Calculated properties

Task: estimate the vdW-DF3-opt1 result for the (100) face of Zr2Te (C2/m) (film thickness 22.8 Å).
Answer: WF 4.15 eV

Q: What does PBEsol give for a (001) surface slab of La3Ag2Al4 (about 8 Å thick, orientation given in the ordered crystal's axes, with magnesium in place of the outermost aluminum)?
A: The WF is 3.32 eV.

Task: estimate the rVV10 result for a nanosheet of Ti2Sn2SSe7 (Cm) (2-layer) (remark: doubtful).
Answer: WF 5.90 eV

Task: estimate the TASK result for the As_S defect in a sheet of ordered HfS0.5Se1.5 (25% As doping) (remark: doubtful).
Answer: WF 6.15 eV

Q: What does r2SCAN+rVV10 give for the (010) surface of Ti2VSi2Ge (Cmmm) (10.7 Å film)?
A: The WF is 3.92 eV.

Task: estimate the AM05 result for the (10-10) surface of WNi2 (P6/mmm) (14.0 Å film).
Answer: WF 4.49 eV

Q: What does HISS give for the (110) face of inverse Heusler Fe2CoAl (film thickness 9.9 Å) (remark: doubtful: the cells may be in different spin or electronic states, so their differences needn't come from the stated change)?
A: The WF is 4.86 eV.

Task: estimate the vdW-DF-cx result for a (110) surface slab of LaCu2 (film thickness ~13 Å).
Answer: WF 2.73 eV

Task: estimate the r2SCAN result for the (100) face of CaAu2Si2 (I4/mmm) (film thickness 6.5 Å).
Answer: WF 4.15 eV

Q: What does HLE16 give for the (110) surface of Nb2Co2GaSb (I-42d) (4.1 Å film)?
A: The WF is 4.55 eV.

Task: estimate the HSE06 result for the (110) surface of K2NaZnF6 (Fm-3m) (5.9 Å film).
Answer: WF 8.34 eV

Task: estimate the PBEsol result for a (100) surface slab of LaAu2ZnAl (thickness ~8 Å, Si replacing the outermost Al atoms).
Answer: WF 3.69 eV

Q: What does HSE12s give for a (110) surface slab of Fe2CuAl3 (thickness ~8 Å, Mn replacing the outermost Cu atoms) (remark: doubtful)?
A: The WF is 4.53 eV.

Q: What does r2SCAN give for the (100) face of Nb2CuSi2 (Immm) (film thickness 3.7 Å)?
A: The WF is 4.19 eV.

Task: estimate the r2SCAN result for the (100) surface of YFe2Ge2 (I4/mmm) (7.9 Å film) (remark: doubtful).
Answer: WF 4.19 eV

Task: estimate the BEEF-vdW result for the (100) face of BaRu2Ge2 (Fddd) (film thickness 11.0 Å).
Answer: WF 3.92 eV